First-principles data

Within DFT-r2SCAN, YScRuRh in F-43m is found to have a mean Bader basin volume (Y) of 13.6 Å³, a mean Bader basin volume (Sc) of 10.6 Å³, a mean Bader basin volume (Ru) of 24.0 Å³ and a mean Bader basin volume (Rh) of 23.7 Å³.

Within r2SCAN+rVV10, NdTe2Se in Cmcm, No. 63 is found to have a mean Bader basin volume (Nd) of 19.9 Å³, a mean Bader basin volume (Te) of 32.2 Å³ and a mean Bader basin volume (Se) of 31.8 Å³.

TlInAl2Cl8 in R-3, No. 148 was studied in r2SCAN+rVV10, where its mean Bader basin volume (Tl) equals 32.2 Å³, its mean Bader basin volume (In) equals 32.3 Å³, its mean Bader basin volume (Al) equals 4.5 Å³ and its mean Bader basin volume (Cl) equals 33.1 Å³.

SrAgIn3 in Cmcm was studied in DFT-r2SCAN, where its mean Bader basin volume (Sr) equals 21.6 Å³, its mean Bader basin volume (Ag) equals 27.2 Å³ and its mean Bader basin volume (In) equals 28.3 Å³.

LaAg6Zn6 in Immm, No. 71 was studied in DFT-r2SCAN, where its mean Bader basin volume (La) equals 21.8 Å³, its mean Bader basin volume (Ag) equals 19.0 Å³ and its mean Bader basin volume (Zn) equals 14.5 Å³.

Within DFT-r2SCAN, Ca2MgZn3Ge4 in P-4m2, No. 115 is found to have a mean Bader basin volume (Ca) of 14.8 Å³, a mean Bader basin volume (Mg) of 6.4 Å³, a mean Bader basin volume (Zn) of 17.4 Å³ and a mean Bader basin volume (Ge) of 27.5 Å³.

Mo2N in Pmm2, No. 25 was studied in DFT-r2SCAN, where its mean Bader basin volume (Mo) equals 13.5 Å³ and its mean Bader basin volume (N) equals 8.9 Å³.

SrCa2Sn4 in C2/c, No. 15 was studied in DFT-r2SCAN, where its mean Bader basin volume (Sr) equals 21.9 Å³, its mean Bader basin volume (Ca) equals 16.1 Å³ and its mean Bader basin volume (Sn) equals 40.0 Å³.

Ta2PtTe6 in C2/m, No. 12 was studied in r2SCAN+rVV10, where its mean Bader basin volume (Pt) equals 20.1 Å³, its mean Bader basin volume (Ta) equals 15.9 Å³ and its mean Bader basin volume (Te) equals 32.4 Å³.

Li3Nb4O12 in P1, No. 1 was studied in DFT-r2SCAN, where its mean Bader basin volume (Li) equals 3.1 Å³, its mean Bader basin volume (Nb) equals 9.1 Å³ and its mean Bader basin volume (O) equals 14.1 Å³.

Within r2SCAN+rVV10, CsCeS2F in P2_1/m, No. 11 is found to have a mean Bader basin volume (Cs) of 37.5 Å³, a mean Bader basin volume (Ce) of 18.3 Å³, a mean Bader basin volume (S) of 35.4 Å³ and a mean Bader basin volume (F) of 17.9 Å³.

SrCu4Al2 in I4/mcm, No. 140 was studied in DFT-r2SCAN, where its mean Bader basin volume (Sr) equals 18.4 Å³, its mean Bader basin volume (Cu) equals 18.0 Å³ and its mean Bader basin volume (Al) equals 11.8 Å³.

Zr2ZnN in P6_3/mmc, No. 194 was studied in DFT-r2SCAN, where its mean Bader basin volume (Zr) equals 14.6 Å³, its mean Bader basin volume (Zn) equals 23.6 Å³ and its mean Bader basin volume (N) equals 12.4 Å³.

Within DFT-r2SCAN, Y2IrPtAl4 in Amm2 is found to have a mean Bader basin volume (Y) of 15.8 Å³, a mean Bader basin volume (Ir) of 37.5 Å³, a mean Bader basin volume (Pt) of 35.9 Å³ and a mean Bader basin volume (Al) of 11.9 Å³.

Ti2MoPt in P4/mmm was studied in DFT-r2SCAN, where its mean Bader basin volume (Ti) equals 9.7 Å³, its mean Bader basin volume (Mo) equals 19.3 Å³ and its mean Bader basin volume (Pt) equals 23.0 Å³.

NaTlTiO3 in C2/c, No. 15 was studied in DFT-r2SCAN, where its mean Bader basin volume (Na) equals 7.9 Å³, its mean Bader basin volume (Tl) equals 27.5 Å³, its mean Bader basin volume (Ti) equals 7.5 Å³ and its mean Bader basin volume (O) equals 15.2 Å³.